Computed values

Within DFT (r2SCAN), beta-barium metaphosphate is found to have a √⟨u²⟩ per Cartesian component for Ba at 0 K of 0.039 Å, a √⟨u²⟩ per Cartesian component for P at 0 K of 0.043 Å and a √⟨u²⟩ per Cartesian component for O at 0 K of 0.062 Å. Within DFT (r2SCAN), Au-197 Moessbauer spectrometry of Y₄Au₂Zn in #166 is found to have an Au quadrupole splitting of -0.06 mm/s, a main component V_zz of the EFG tensor at Au of -0.54 ×10²¹ V/m² and an EFG asymmetry parameter η at the Au site of 0.00. Within HSE06 with spin–orbit coupling, holes in ZnSnO₃ (zinc metastannate) in #167 is found to have a thermopower at 900 K for a doping level of 1e+18 cm⁻³ of 856 uV/K, a thermopower at 900 K for a doping level of 1e+19 cm⁻³ of 658 uV/K, a thermopower at 900 K for a doping level of 1e+20 cm⁻³ of 460 uV/K and a thermopower at 900 K for a doping level of 1e+21 cm⁻³ of 264 uV/K. Ir-193 Moessbauer spectrometry of CeIrIn₅ in #123 was studied in DFT (r2SCAN), where its Ir quadrupole splitting equals 0.12 mm/s. Rb₂CaPd₃F₁₂ in #2 was studied in hybrid DFT (HSE06), where its computed VBM–CBM gap equals 2.65 eV. Ba2YbTaO6 in R-3 was studied in DFT (r2SCAN), where its E_form equals -3.38 eV per atom. Within r²SCAN+rVV10 with HSE06 band edges, a substitutional I impurity at the Te site in 2H-molybdenum ditelluride in #194 (at the allowed chemical potentials that minimize its formation energy) is found to have a ΔE_f(q = -1) with the Fermi energy at the VBM of 3.13 eV. Within DFT (r2SCAN), In₂Ga₃P₃S₃ in #25 is found to have a square root of the a-axis mean-square displacement of In at 298 K of 0.108 Å, an RMS atomic displacement (In, b axis, 298 K) of 0.097 Å, a u_rms,∥c(In, 298 K) of 0.116 Å, a square root of the a-axis mean-square displacement of Ga at 298 K of 0.091 Å, an RMS atomic displacement (Ga, b axis, 298 K) of 0.097 Å and a u_rms,∥c(Ga, 298 K) of 0.093 Å. Os-189 Moessbauer spectrometry of KPb₂OsO₆ in #14 was studied in DFT (r2SCAN), where its Os Mössbauer quadrupole coupling constant e²qQ equals 4.16 mm/s, its main component V_zz of the EFG tensor at Os equals 5.85 ×10²¹ V/m² and its EFG asymmetry parameter η at the Os site equals 0.59. Within HSE06 with spin–orbit coupling, Zr2N2S in P63/mmc is found to have a thermoelectric power of the undoped crystal parallel to the c axis at 900 K of 326 uV/K. ZrFe2P2 in P-3m1 was studied in DFT (r2SCAN) (remark: With all its spins parallel, the crystal lies 65 meV per spin above this order in r2SCAN, which is far more than in the model. So its spins don't follow the model, and none of these values can be relied on), where its Θ_CW equals -40 K. Ba₂Pt₂In in #71 was studied in DFT (r2SCAN), where its main component V_zz of the EFG tensor at Pt equals 26.0 ×10²¹ V/m² and its EFG asymmetry parameter η at the Pt site equals 0.68.